{"formula": "P42/mnm MgF2(100) on Pm-3m RuAl(100)", "xc": "r²SCAN+rVV10", "remark": "this method missed its lab check", "bulk-crystal DC dielectric constant of the film material in the thickness direction": 5.29, "bulk electronic dielectric constant of the film material normal to the interface": 1.96}
{"formula": "Sn3Mo–a-ZrO2 interface", "xc": "r2SCAN", "remark": "a learned potential made the glass", "vacuum WF of the gate electrode with the dielectric removed [eV]": 4.316, "unrelaxed work of separation [J m⁻²]": 0.429}
{"formula": "Aea2 Si2CN4(100)/I4/mmm Sr4As2O(001) junction", "xc": "r²SCAN+rVV10", "work of separation [J m⁻²]": 0.93, "shortest interfacial contact distance [Å]": 2.35, "potential step due to the interface dipole [eV]": 0.76}
{"formula": "I4/mmm In(101)/Fm-3m PbSe(111) junction", "xc": "r²SCAN+rVV10", "remark": "this method failed a lab check: work of separation", "work of separation [J m⁻²]": 0.53}